Relaxed structures from a DFT study of SiH3N(CH3)2 adsorbed on Ni/Si-terminated NiSi(111) precovered with 1.9 dmap per nm²

They can include metastable forms and reference structures, such as a clean host or a free molecule. Learned potentials proposed many of the starting structures, and made any amorphous part.

A slab (C15H36N3Ni56O3Si64), relaxed in rev-vdW-DF2 with the first 68 atoms held:
177
Lattice="12.7812 0 0 -2.3901 12.0786 0 0 0 30" pbc="T T F"
Si 12.391 1.375 6
Si 5.402 4.395 6
Si 11.195 7.415 6
Si 4.207 10.434 6
Ni 7.761 0.351 6.214
Ni 0.773 3.371 6.214
Ni 6.566 6.391 6.214
Ni -0.422 9.41 6.214
Si 2.795 2.331 6.349
Si 8.588 5.351 6.349
Si 1.6 8.37 6.349
Si 7.393 11.39 6.349
Si 8.068 2.721 6.425
Si 1.08 5.741 6.425
Si 6.873 8.76 6.425
Si -0.115 11.78 6.425
Ni 10.09 1.681 6.56
Ni 3.102 4.701 6.56
Ni 8.895 7.721 6.56
Ni 1.907 10.74 6.56
Si 5.46 0.657 6.774
Si 11.253 3.677 6.774
Si 4.265 6.697 6.774
Si 10.058 9.716 6.774
Ni 4.741 2.824 7.511
Ni 10.534 5.844 7.511
Ni 3.546 8.863 7.511
Ni 9.339 11.883 7.511
Ni 1.213 1.257 7.78
Ni 7.007 4.277 7.78
Ni 0.018 7.296 7.78
Ni 5.811 10.316 7.78
Si 7.483 0.404 8.517
Si 0.494 3.424 8.517
Si 6.288 6.443 8.517
Si -0.701 9.463 8.517
Ni 8.646 2.4 8.731
Ni 1.658 5.42 8.731
Ni 7.451 8.439 8.731
Ni 0.463 11.459 8.731
Si 10.668 1.36 8.866
Si 3.16 1.75 8.942
Si 3.68 4.379 8.866
Si 8.953 4.77 8.942
Si 9.473 7.399 8.866
Si 1.965 7.789 8.942
Si 2.485 10.419 8.866
Si 7.758 10.809 8.942
Ni 5.182 0.71 9.077
Ni 10.975 3.73 9.077
Ni 3.987 6.749 9.077
Ni 9.78 9.769 9.077
Si 6.345 2.706 9.291
Si -0.643 5.725 9.291
Si 5.15 8.745 9.291
Si -1.838 11.765 9.291
Ni -0.167 1.853 10.028
Ni 5.627 4.873 10.028
Ni -1.362 7.892 10.028
Ni 4.432 10.912 10.028
Ni 9.087 0.286 10.296
Ni 2.099 3.305 10.296
Ni 7.892 6.325 10.296
Ni 0.903 9.345 10.296
Si 8.368 2.453 11.033
Si 1.38 5.472 11.033
Si 7.173 8.492 11.033
Si 0.185 11.512 11.033
Ni 3.73 1.451 11.241
Ni 8.337 10.477 11.197
Ni 9.522 4.467 11.254
Ni 2.539 7.492 11.255
Si 5.751 0.392 11.413
Si 11.535 3.382 11.429
Si 4.574 6.42 11.418
Si 9.833 6.835 11.446
Si 10.366 9.435 11.427
Si 2.84 9.868 11.428
Si 11.015 0.777 11.486
Si 4.034 3.819 11.481
Ni -0.94 5.74 11.546
Ni -2.133 11.788 11.544
Ni 6.044 2.747 11.558
Ni 4.87 8.792 11.573
Si 1.443 1.712 11.748
Si 7.231 4.737 11.764
Si 0.241 7.756 11.759
Si 6.053 10.793 11.78
Ni 6.531 6.951 12.591
Ni 7.625 0.895 12.697
Ni 0.626 3.944 12.721
Ni -0.562 9.999 12.764
Ni 9.935 2.313 12.883
Ni 2.953 5.374 12.867
Ni 8.77 8.369 12.873
Ni 1.784 11.42 12.853
Si 3.398 1.395 13.614
Si 9.197 4.367 13.627
Si 2.181 7.423 13.623
Ni 3.351 9.48 13.613
Si 8.018 10.434 13.564
Ni 11.53 0.437 13.704
Ni 4.555 3.49 13.723
Ni 10.372 6.467 13.656
Si -0.345 5.623 13.834
Ni 1.067 1.744 13.925
Si 6.618 2.55 13.863
Ni -0.108 7.799 13.95
Si 5.286 8.409 13.932
Si -1.589 11.657 13.853
Ni 6.863 4.75 13.959
Si 4.916 5.899 13.969
Ni 5.675 10.652 13.96
Si 11.795 2.729 14.127
Si 10.642 8.78 14.089
Si 3.674 11.747 14.132
Si 9.317 0.489 14.314
Si 2.343 3.61 14.254
Si 8.201 6.584 14.254
Si 1.215 9.673 14.251
O 5.648 0.148 15.715
O 11.582 3.227 15.749
O 10.44 9.343 15.697
H 8.382 9.229 15.799
H 2.447 6.053 16.142
H 3.31 9.426 16.234
H 0.826 12.034 16.202
H 0.395 2.042 16.322
N 2.175 3.966 16.354
H 0.334 4.997 16.407
H 3.948 5.117 16.375
N 8.186 6.753 16.398
N 1.28 9.978 16.356
H -0.588 10.952 16.423
H 6.085 6.591 16.481
H 6.692 8.265 16.527
C 9.268 9.075 16.454
H 3.892 2.761 16.627
H 7.6 4.72 16.55
H 9.366 4.992 16.55
H 10.23 7.145 16.604
H -0.32 8.602 16.566
C -0.183 2.916 16.697
C 2.9 5.216 16.69
H 1.317 7.893 16.73
C 0.449 11.149 16.729
H 2.342 1.901 16.809
H 5.352 10.73 16.763
C 0.776 4.108 16.89
C 8.403 5.376 16.917
C 6.873 7.243 16.885
C 9.287 7.609 16.931
C 2.693 10.092 16.863
C 3.321 11.49 16.925
C 2.87 2.837 17.026
C 0.688 8.759 16.97
H 9.201 11.099 17.18
C 4.753 11.354 17.445
H 7.617 0.267 17.483
C 9.201 10.08 17.595
H 5.139 0.016 17.657
H 11.212 1.701 17.812
H 2.848 5.392 17.78
H 0.485 11.303 17.823
H 2.7 9.7 17.898
C 11.909 2.529 17.999
H 0.89 4.326 17.969
H 8.402 5.404 18.021
H 6.856 7.221 17.99
H 9.232 7.556 18.036
H 2.892 3.017 18.116
H 0.642 8.895 18.067
H 8.282 9.941 18.186
H 10.069 9.966 18.265
H 11.332 3.381 18.396
H 4.766 10.912 18.455
H -0.139 2.218 18.76

A slab (C15H36N3Ni56O3Si64), relaxed in rev-vdW-DF2 with the first 68 atoms held:
177
Lattice="12.7812 0 0 -2.3901 12.0786 0 0 0 30" pbc="T T F"
Si 12.391 1.375 6
Si 5.402 4.395 6
Si 11.195 7.415 6
Si 4.207 10.434 6
Ni 7.761 0.351 6.214
Ni 0.773 3.371 6.214
Ni 6.566 6.391 6.214
Ni -0.422 9.41 6.214
Si 2.795 2.331 6.349
Si 8.588 5.351 6.349
Si 1.6 8.37 6.349
Si 7.393 11.39 6.349
Si 8.068 2.721 6.425
Si 1.08 5.741 6.425
Si 6.873 8.76 6.425
Si -0.115 11.78 6.425
Ni 10.09 1.681 6.56
Ni 3.102 4.701 6.56
Ni 8.895 7.721 6.56
Ni 1.907 10.74 6.56
Si 5.46 0.657 6.774
Si 11.253 3.677 6.774
Si 4.265 6.697 6.774
Si 10.058 9.716 6.774
Ni 4.741 2.824 7.511
Ni 10.534 5.844 7.511
Ni 3.546 8.863 7.511
Ni 9.339 11.883 7.511
Ni 1.213 1.257 7.78
Ni 7.007 4.277 7.78
Ni 0.018 7.296 7.78
Ni 5.811 10.316 7.78
Si 7.483 0.404 8.517
Si 0.494 3.424 8.517
Si 6.288 6.443 8.517
Si -0.701 9.463 8.517
Ni 8.646 2.4 8.731
Ni 1.658 5.42 8.731
Ni 7.451 8.439 8.731
Ni 0.463 11.459 8.731
Si 10.668 1.36 8.866
Si 3.16 1.75 8.942
Si 3.68 4.379 8.866
Si 8.953 4.77 8.942
Si 9.473 7.399 8.866
Si 1.965 7.789 8.942
Si 2.485 10.419 8.866
Si 7.758 10.809 8.942
Ni 5.182 0.71 9.077
Ni 10.975 3.73 9.077
Ni 3.987 6.749 9.077
Ni 9.78 9.769 9.077
Si 6.345 2.706 9.291
Si -0.643 5.725 9.291
Si 5.15 8.745 9.291
Si -1.838 11.765 9.291
Ni -0.167 1.853 10.028
Ni 5.627 4.873 10.028
Ni -1.362 7.892 10.028
Ni 4.432 10.912 10.028
Ni 9.087 0.286 10.296
Ni 2.099 3.305 10.296
Ni 7.892 6.325 10.296
Ni 0.903 9.345 10.296
Si 8.368 2.453 11.033
Si 1.38 5.472 11.033
Si 7.173 8.492 11.033
Si 0.185 11.512 11.033
Ni 3.73 1.45 11.241
Ni 8.337 10.477 11.198
Ni 9.522 4.467 11.254
Ni 2.539 7.491 11.255
Si 5.752 0.392 11.412
Si 11.535 3.382 11.429
Si 4.574 6.42 11.418
Si 9.833 6.835 11.446
Si 10.365 9.435 11.427
Si 2.84 9.868 11.428
Si 11.015 0.776 11.486
Si 4.034 3.819 11.481
Ni -0.94 5.74 11.545
Ni -2.133 11.788 11.545
Ni 6.044 2.747 11.558
Ni 4.871 8.791 11.573
Si 1.443 1.712 11.747
Si 7.231 4.737 11.764
Si 0.241 7.756 11.758
Si 6.053 10.793 11.78
Ni 6.531 6.951 12.59
Ni 7.624 0.895 12.697
Ni 0.626 3.944 12.721
Ni -0.561 9.998 12.764
Ni 9.934 2.312 12.882
Ni 2.953 5.373 12.867
Ni 8.77 8.368 12.873
Ni 1.784 11.419 12.852
Si 3.397 1.394 13.613
Si 9.196 4.365 13.627
Si 2.183 7.422 13.623
Ni 3.352 9.48 13.612
Si 8.018 10.433 13.565
Ni 11.53 0.436 13.704
Ni 4.553 3.488 13.722
Ni 10.371 6.465 13.655
Si -0.346 5.621 13.834
Ni 1.067 1.741 13.924
Si 6.615 2.548 13.864
Ni -0.107 7.797 13.948
Si 5.288 8.409 13.931
Si -1.592 11.653 13.855
Ni 6.862 4.748 13.958
Si 4.915 5.898 13.969
Ni 5.675 10.653 13.96
Si 11.795 2.728 14.125
Si 10.642 8.779 14.089
Si 3.673 11.747 14.132
Si 1.216 9.671 14.249
Si 9.316 0.489 14.315
Si 2.341 3.608 14.253
Si 8.2 6.582 14.254
O 5.645 0.144 15.717
O 11.58 3.229 15.747
O 10.443 9.335 15.701
H 8.386 9.219 15.796
H 2.451 6.051 16.138
H 3.307 9.419 16.233
H 0.828 12.029 16.205
H 0.393 2.046 16.32
N 2.174 3.965 16.353
H 0.335 4.998 16.399
H 3.949 5.111 16.371
N 8.184 6.749 16.4
N 1.279 9.974 16.355
H -0.588 10.949 16.422
H 9.36 4.984 16.549
H 6.084 6.59 16.489
H 6.694 8.264 16.532
C 9.27 9.068 16.454
H 3.889 2.759 16.631
H 7.593 4.718 16.55
H 10.23 7.136 16.604
H -0.324 8.601 16.566
C -0.185 2.92 16.695
C 2.902 5.213 16.687
H 1.313 7.888 16.725
C 0.449 11.144 16.729
H 2.338 1.901 16.811
H 5.353 10.719 16.756
C 0.774 4.112 16.886
C 8.398 5.37 16.917
C 6.874 7.241 16.89
C 9.288 7.602 16.932
C 2.692 10.086 16.862
C 3.322 11.482 16.924
C 2.866 2.836 17.027
C 0.686 8.755 16.969
H 9.2 11.094 17.174
C 4.756 11.344 17.439
H 7.621 0.256 17.478
C 9.197 10.076 17.591
H 5.144 0.008 17.659
H 11.211 1.704 17.81
H 2.851 5.391 17.777
H 0.483 11.296 17.824
H 2.697 9.695 17.896
C 11.907 2.533 17.997
H 0.886 4.332 17.965
H 8.397 5.397 18.022
H 6.861 7.22 17.995
H 9.234 7.549 18.037
H 2.886 3.017 18.117
H 0.643 8.889 18.065
H 8.275 9.938 18.178
H 10.062 9.965 18.266
H 11.33 3.385 18.394
H 4.77 10.899 18.448
H -0.14 2.221 18.758

A slab (C15H36N3Ni56O3Si64), relaxed in rev-vdW-DF2 with the first 68 atoms held:
177
Lattice="12.7812 0 0 -2.3901 12.0786 0 0 0 30" pbc="T T F"
Si 12.391 1.375 6
Si 5.402 4.395 6
Si 11.195 7.415 6
Si 4.207 10.434 6
Ni 7.761 0.351 6.214
Ni 0.773 3.371 6.214
Ni 6.566 6.391 6.214
Ni -0.422 9.41 6.214
Si 2.795 2.331 6.349
Si 8.588 5.351 6.349
Si 1.6 8.37 6.349
Si 7.393 11.39 6.349
Si 8.068 2.721 6.425
Si 1.08 5.741 6.425
Si 6.873 8.76 6.425
Si -0.115 11.78 6.425
Ni 10.09 1.681 6.56
Ni 3.102 4.701 6.56
Ni 8.895 7.721 6.56
Ni 1.907 10.74 6.56
Si 5.46 0.657 6.774
Si 11.253 3.677 6.774
Si 4.265 6.697 6.774
Si 10.058 9.716 6.774
Ni 4.741 2.824 7.511
Ni 10.534 5.844 7.511
Ni 3.546 8.863 7.511
Ni 9.339 11.883 7.511
Ni 1.213 1.257 7.78
Ni 7.007 4.277 7.78
Ni 0.018 7.296 7.78
Ni 5.811 10.316 7.78
Si 7.483 0.404 8.517
Si 0.494 3.424 8.517
Si 6.288 6.443 8.517
Si -0.701 9.463 8.517
Ni 8.646 2.4 8.731
Ni 1.658 5.42 8.731
Ni 7.451 8.439 8.731
Ni 0.463 11.459 8.731
Si 10.668 1.36 8.866
Si 3.16 1.75 8.942
Si 3.68 4.379 8.866
Si 8.953 4.77 8.942
Si 9.473 7.399 8.866
Si 1.965 7.789 8.942
Si 2.485 10.419 8.866
Si 7.758 10.809 8.942
Ni 5.182 0.71 9.077
Ni 10.975 3.73 9.077
Ni 3.987 6.749 9.077
Ni 9.78 9.769 9.077
Si 6.345 2.706 9.291
Si -0.643 5.725 9.291
Si 5.15 8.745 9.291
Si -1.838 11.765 9.291
Ni -0.167 1.853 10.028
Ni 5.627 4.873 10.028
Ni -1.362 7.892 10.028
Ni 4.432 10.912 10.028
Ni 9.087 0.286 10.296
Ni 2.099 3.305 10.296
Ni 7.892 6.325 10.296
Ni 0.903 9.345 10.296
Si 8.368 2.453 11.033
Si 1.38 5.472 11.033
Si 7.173 8.492 11.033
Si 0.185 11.512 11.033
Ni 3.732 1.418 11.211
Ni 9.515 4.471 11.289
Ni 2.544 7.491 11.26
Ni 8.326 10.509 11.255
Si 5.757 0.374 11.434
Si 11.537 3.391 11.409
Si 4.569 6.401 11.425
Si 9.815 6.853 11.442
Si 10.348 9.444 11.434
Si 2.843 9.868 11.412
Si 11.023 0.795 11.475
Si 4.035 3.779 11.498
Ni -2.134 11.793 11.546
Ni 6.056 2.718 11.556
Ni -0.946 5.764 11.561
Ni 4.864 8.783 11.562
Si 0.252 7.755 11.738
Si 1.444 1.725 11.79
Si 7.211 4.735 11.771
Si 6.045 10.784 11.759
Ni 0.71 3.914 12.549
Ni 6.505 6.951 12.589
Ni 7.608 0.888 12.777
Ni 2.954 5.346 12.849
Ni -0.574 9.959 12.773
Ni 1.757 11.389 12.839
Ni 9.952 2.347 12.872
Ni 8.752 8.391 12.884
Si 3.442 1.403 13.594
Ni 10.303 6.439 13.649
Si 2.164 7.361 13.631
Ni 3.314 9.441 13.591
Si 7.985 10.451 13.643
Ni 11.532 0.466 13.694
Ni 4.571 3.5 13.731
Si 9.141 4.37 13.66
Si -1.571 11.674 13.826
Si 6.614 2.566 13.883
Si -0.523 5.373 13.866
Ni -0.145 7.615 13.901
Si 5.255 8.403 13.895
Ni 5.641 10.642 13.921
Ni 1.095 1.77 13.994
Ni 6.835 4.771 13.972
Si 4.872 5.894 14.024
Si 11.887 2.857 14.07
Si 10.649 8.721 14.077
Si 3.621 11.704 14.135
Si 1.176 9.574 14.218
Si 9.307 0.571 14.296
Si 2.361 3.61 14.29
Si 8.141 6.635 14.253
O 5.547 0.076 15.702
O 10.539 9.254 15.697
O 9.119 0.906 15.942
H 8.542 9.486 16.13
H 3.259 9.364 16.194
H 0.672 11.876 16.201
H 11.134 0.654 16.29
H 6.759 8.624 16.338
N 1.204 9.823 16.291
H 9.792 3.149 16.377
N 8.031 6.909 16.366
H -0.696 10.726 16.36
H 11.249 5.061 16.525
H 10.12 7.004 16.524
H 5.929 7.055 16.483
H -0.306 8.338 16.464
H 7.101 5.009 16.553
H 1.374 7.738 16.645
C 9.46 9.06 16.591
N 11.855 3.052 16.663
H 0.223 4.813 16.7
H 8.881 4.995 16.669
C 0.325 10.955 16.687
C 10.252 1.094 16.797
C 6.809 7.632 16.803
C 2.602 9.995 16.817
H 5.218 10.745 16.848
H 0.132 1.231 16.913
C 9.256 7.566 16.915
C 0.683 8.558 16.884
C 3.159 11.414 16.912
C 10.501 2.598 17.015
H 1.106 2.701 17.031
C -0.766 4.456 17.029
C 7.976 5.543 16.952
C 0.134 2.261 17.295
C 4.557 11.333 17.507
H 7.362 0.265 17.566
H 9.988 10.88 17.635
H 2.525 11.998 17.606
H 2.607 9.594 17.846
H 0.343 11.072 17.786
H 6.812 7.725 17.904
C 9.793 9.825 17.867
H 9.216 7.428 18.012
H 0.613 8.682 17.98
H 7.385 11.401 17.957
C 10.013 0.381 18.12
H 10.288 2.869 18.075
H -0.853 4.592 18.13
H 7.912 5.624 18.051
H 10.694 9.399 18.339
H 0.02 2.253 18.4
H 4.543 10.88 18.512
H 8.966 9.768 18.589
H 9.178 0.848 18.665
H 10.911 0.45 18.754

A slab (C17H45N4Ni56O3Si65), relaxed in rev-vdW-DF2 with the first 68 atoms held:
190
Lattice="12.7812 0 0 -2.3901 12.0786 0 0 0 30" pbc="T T F"
Si 12.391 1.375 6
Si 5.402 4.395 6
Si 11.195 7.415 6
Si 4.207 10.434 6
Ni 7.761 0.351 6.214
Ni 0.773 3.371 6.214
Ni 6.566 6.391 6.214
Ni -0.422 9.41 6.214
Si 2.795 2.331 6.349
Si 8.588 5.351 6.349
Si 1.6 8.37 6.349
Si 7.393 11.39 6.349
Si 8.068 2.721 6.425
Si 1.08 5.741 6.425
Si 6.873 8.76 6.425
Si -0.115 11.78 6.425
Ni 10.09 1.681 6.56
Ni 3.102 4.701 6.56
Ni 8.895 7.721 6.56
Ni 1.907 10.74 6.56
Si 5.46 0.657 6.774
Si 11.253 3.677 6.774
Si 4.265 6.697 6.774
Si 10.058 9.716 6.774
Ni 4.741 2.824 7.511
Ni 10.534 5.844 7.511
Ni 3.546 8.863 7.511
Ni 9.339 11.883 7.511
Ni 1.213 1.257 7.78
Ni 7.007 4.277 7.78
Ni 0.018 7.296 7.78
Ni 5.811 10.316 7.78
Si 7.483 0.404 8.517
Si 0.494 3.424 8.517
Si 6.288 6.443 8.517
Si -0.701 9.463 8.517
Ni 8.646 2.4 8.731
Ni 1.658 5.42 8.731
Ni 7.451 8.439 8.731
Ni 0.463 11.459 8.731
Si 10.668 1.36 8.866
Si 3.16 1.75 8.942
Si 3.68 4.379 8.866
Si 8.953 4.77 8.942
Si 9.473 7.399 8.866
Si 1.965 7.789 8.942
Si 2.485 10.419 8.866
Si 7.758 10.809 8.942
Ni 5.182 0.71 9.077
Ni 10.975 3.73 9.077
Ni 3.987 6.749 9.077
Ni 9.78 9.769 9.077
Si 6.345 2.706 9.291
Si -0.643 5.725 9.291
Si 5.15 8.745 9.291
Si -1.838 11.765 9.291
Ni -0.167 1.853 10.028
Ni 5.627 4.873 10.028
Ni -1.362 7.892 10.028
Ni 4.432 10.912 10.028
Ni 9.087 0.286 10.296
Ni 2.099 3.305 10.296
Ni 7.892 6.325 10.296
Ni 0.903 9.345 10.296
Si 8.368 2.453 11.033
Si 1.38 5.472 11.033
Si 7.173 8.492 11.033
Si 0.185 11.512 11.033
Ni 3.727 1.447 11.263
Ni 9.523 4.471 11.292
Ni 2.52 7.486 11.265
Ni 8.331 10.497 11.256
Si 5.766 0.389 11.409
Si 11.547 3.376 11.425
Si 4.035 3.818 11.443
Si 4.565 6.423 11.425
Si 9.825 6.85 11.415
Si 10.351 9.429 11.433
Si 2.841 9.866 11.428
Si 11.027 0.781 11.469
Ni -2.142 11.774 11.537
Ni 6.056 2.747 11.568
Ni -0.949 5.74 11.551
Ni 4.861 8.794 11.575
Si 1.429 1.706 11.76
Si 7.224 4.74 11.761
Si 6.05 10.775 11.751
Si 0.235 7.752 11.863
Ni 7.715 0.886 12.586
Ni 0.721 3.92 12.598
Ni 6.499 6.935 12.6
Ni 2.958 5.37 12.839
Ni -0.569 9.93 12.793
Ni 1.754 11.435 12.829
Ni 9.935 2.309 12.857
Ni 8.743 8.355 12.876
Si 3.369 1.399 13.635
Ni 4.53 3.459 13.634
Ni 10.275 6.41 13.607
Si 2.242 7.42 13.634
Ni 3.33 9.502 13.628
Si 7.974 10.422 13.638
Ni 11.499 0.435 13.7
Si 9.13 4.318 13.661
Si -1.621 11.635 13.822
Ni 1.056 1.739 13.94
Si 6.475 2.361 13.909
Ni 6.811 4.633 13.946
Si -0.572 5.331 13.854
Si 5.26 8.4 13.91
Ni 5.638 10.656 13.917
Si 11.861 2.819 13.997
Si 4.882 5.84 14.027
Si 3.721 11.884 13.951
Si 10.615 8.736 14.073
Si 8.108 6.55 14.246
Ni -0.093 7.659 14.212
Si 1.199 9.73 14.235
Si 9.283 0.547 14.314
Si 2.358 3.65 14.279
H -0.549 7.124 15.586
O 10.442 9.23 15.699
O 9.117 0.971 15.934
O 2.36 3.739 15.942
H 8.399 9.281 15.914
H 7.16 0.341 16.227
N 1.129 9.948 16.181
N 8.001 6.782 16.35
H -0.826 10.785 16.29
H 0.519 11.976 16.323
Si 0.504 8.19 16.376
H 6.656 8.44 16.404
H 3.188 9.457 16.44
H 7.147 4.858 16.547
H 0.979 5.194 16.478
H 5.894 6.83 16.489
H 10.082 6.969 16.497
C 9.296 8.993 16.503
H 8.932 4.89 16.58
H 5.302 1.392 16.662
H 10.476 3.317 16.744
C 0.181 10.987 16.671
H 2.784 11.178 16.681
C 8.048 0.624 16.826
C 6.751 7.432 16.824
H 1.744 7.491 16.803
H 11.374 1.162 16.921
H 7.658 2.73 16.933
H 11.495 4.766 16.943
C 8.024 5.407 16.915
C 9.199 7.502 16.883
C 2.442 10.147 16.855
C 1.671 4.468 16.95
N -0.291 2.921 17.14
H 3.335 5.838 17.147
H 6.224 10.634 17.063
H 0.328 0.924 17.252
H 5.237 3.063 17.256
C 11.31 3.747 17.32
H 9.438 10.937 17.421
C 12.23 1.537 17.501
C 7.709 1.873 17.64
C 5.293 1.999 17.58
H -0.364 8.318 17.597
C 9.39 9.885 17.731
C 6.055 11.521 17.694
C 0.881 3.473 17.804
C 2.715 5.196 17.791
H 0.161 10.965 17.774
H 6.763 7.481 17.928
H 2.322 9.979 17.939
H 1.576 2.65 18.041
H 8.007 5.467 18.017
H 9.176 7.388 17.982
H 4.377 1.762 18.144
H 6.982 11.748 18.244
H 8.539 2.069 18.341
H 3.373 4.462 18.282
H 10.293 9.641 18.313
N 6.468 1.724 18.401
H 11.005 3.817 18.393
H 8.51 9.75 18.377
H 5.255 11.304 18.418
H 12.004 1.415 18.588
H 2.24 5.821 18.563
H 0.601 3.956 18.77
H 6.487 3.646 19.363
C 6.453 2.554 19.594
H 7.313 2.312 20.235
H 5.532 2.365 20.166

A slab (C17H45N4Ni56O3Si65), relaxed in rev-vdW-DF2 with the first 68 atoms held:
190
Lattice="12.7812 0 0 -2.3901 12.0786 0 0 0 30" pbc="T T F"
Si 12.391 1.375 6
Si 5.402 4.395 6
Si 11.195 7.415 6
Si 4.207 10.434 6
Ni 7.761 0.351 6.214
Ni 0.773 3.371 6.214
Ni 6.566 6.391 6.214
Ni -0.422 9.41 6.214
Si 2.795 2.331 6.349
Si 8.588 5.351 6.349
Si 1.6 8.37 6.349
Si 7.393 11.39 6.349
Si 8.068 2.721 6.425
Si 1.08 5.741 6.425
Si 6.873 8.76 6.425
Si -0.115 11.78 6.425
Ni 10.09 1.681 6.56
Ni 3.102 4.701 6.56
Ni 8.895 7.721 6.56
Ni 1.907 10.74 6.56
Si 5.46 0.657 6.774
Si 11.253 3.677 6.774
Si 4.265 6.697 6.774
Si 10.058 9.716 6.774
Ni 4.741 2.824 7.511
Ni 10.534 5.844 7.511
Ni 3.546 8.863 7.511
Ni 9.339 11.883 7.511
Ni 1.213 1.257 7.78
Ni 7.007 4.277 7.78
Ni 0.018 7.296 7.78
Ni 5.811 10.316 7.78
Si 7.483 0.404 8.517
Si 0.494 3.424 8.517
Si 6.288 6.443 8.517
Si -0.701 9.463 8.517
Ni 8.646 2.4 8.731
Ni 1.658 5.42 8.731
Ni 7.451 8.439 8.731
Ni 0.463 11.459 8.731
Si 10.668 1.36 8.866
Si 3.16 1.75 8.942
Si 3.68 4.379 8.866
Si 8.953 4.77 8.942
Si 9.473 7.399 8.866
Si 1.965 7.789 8.942
Si 2.485 10.419 8.866
Si 7.758 10.809 8.942
Ni 5.182 0.71 9.077
Ni 10.975 3.73 9.077
Ni 3.987 6.749 9.077
Ni 9.78 9.769 9.077
Si 6.345 2.706 9.291
Si -0.643 5.725 9.291
Si 5.15 8.745 9.291
Si -1.838 11.765 9.291
Ni -0.167 1.853 10.028
Ni 5.627 4.873 10.028
Ni -1.362 7.892 10.028
Ni 4.432 10.912 10.028
Ni 9.087 0.286 10.296
Ni 2.099 3.305 10.296
Ni 7.892 6.325 10.296
Ni 0.903 9.345 10.296
Si 8.368 2.453 11.033
Si 1.38 5.472 11.033
Si 7.173 8.492 11.033
Si 0.185 11.512 11.033
Ni 9.524 4.462 11.22
Ni 3.727 1.449 11.269
Ni 2.547 7.476 11.271
Ni 8.319 10.509 11.26
Si 5.743 0.357 11.419
Si 11.562 3.406 11.414
Si 4.04 3.824 11.41
Si 4.575 6.411 11.447
Si 9.822 6.85 11.447
Si 10.36 9.451 11.421
Si 2.84 9.855 11.447
Si 11.016 0.807 11.453
Ni 4.847 8.767 11.531
Ni 6.055 2.729 11.561
Ni -0.938 5.779 11.58
Ni -2.134 11.819 11.578
Si 1.428 1.727 11.756
Si 0.254 7.757 11.753
Si 6.025 10.777 11.771
Si 7.239 4.736 11.854
Ni 7.658 0.9 12.629
Ni 0.707 3.924 12.604
Ni -0.479 9.965 12.588
Ni 6.453 6.933 12.749
Ni 9.947 2.379 12.82
Ni 2.98 5.33 12.877
Ni 8.742 8.433 12.851
Ni 1.772 11.374 12.876
Si 3.356 1.316 13.615
Ni 4.492 3.423 13.609
Si 9.338 4.475 13.578
Si 2.172 7.357 13.641
Ni 3.352 9.453 13.646
Si 7.927 10.49 13.633
Ni 11.476 0.48 13.665
Ni 10.341 6.551 13.662
Si 5.435 8.633 13.793
Ni 1.018 1.613 13.944
Si 6.346 2.283 13.851
Si -0.52 5.41 13.929
Ni -0.16 7.674 13.926
Ni 5.607 10.82 13.948
Si -1.781 11.422 13.912
Si 11.873 2.843 14.025
Si 10.699 8.92 14.004
Si 4.919 5.684 14.098
Si 2.331 3.522 14.229
Ni 6.996 4.641 14.192
Si 1.162 9.559 14.213
Si 9.292 0.682 14.294
Si 8.178 6.7 14.259
Si 3.556 11.786 14.264
H 7.398 3.154 14.755
O 4.654 6.315 15.667
O 5.428 0.018 15.869
O 9.03 1.014 15.921
H 2.642 6.282 16.056
N 8.104 6.939 16.203
H 3.126 9.256 16.219
H 0.661 11.852 16.198
N 2.37 3.703 16.327
Si 7.447 5.156 16.328
H 6.162 7.799 16.288
H 7.52 8.975 16.344
N 1.1 9.795 16.322
H 4.445 3.983 16.377
H -0.758 10.778 16.367
H 1.701 1.703 16.455
H 3.482 1.911 16.516
H 10.814 1.851 16.546
H 0.272 3.625 16.535
H 0.935 5.272 16.458
C 3.596 5.971 16.539
H 10.152 6.433 16.473
H -0.513 8.422 16.453
H 8.761 11.504 16.464
H 1.102 7.705 16.681
C 7.168 7.986 16.68
H 9.77 8.168 16.663
H 5.127 10.495 16.738
C 0.273 10.962 16.701
C 3.559 4.459 16.829
C 2.518 2.32 16.853
C 1.104 4.266 16.861
H 8.693 4.532 16.887
C 9.415 7.144 16.866
C 0.476 8.578 16.907
C 2.494 9.887 16.87
C 10.01 1.204 16.954
C 3.123 11.272 17.02
C 8.194 11.911 17.336
H 0.418 0.322 17.485
H 6.516 5.225 17.513
C 4.563 11.078 17.486
H 7.34 11.239 17.52
H 3.979 7.801 17.636
H 5.043 12.057 17.573
H 8.789 2.769 17.797
C 3.797 6.74 17.843
H 7.131 7.96 17.784
H 0.283 11.094 17.798
H 2.574 11.824 17.808
H 3.596 4.287 17.92
H 2.476 9.446 17.882
H 2.485 2.349 17.956
H 1.148 4.297 17.965
H 9.292 7.001 17.954
H 0.388 8.709 18
C 9.354 1.894 18.14
H 12.334 1.714 18.192
H 9.987 10.055 18.151
C 12.602 0.661 18.359
H 4.668 6.343 18.385
H 2.911 6.647 18.491
H 4.603 10.56 18.459
N 9.019 11.93 18.545
H 8.675 1.212 18.672
H 10.114 2.225 18.863
C 9.378 10.575 18.929
H 8.467 9.981 19.096
H 0.451 0.607 19.261
H 9.959 10.593 19.864
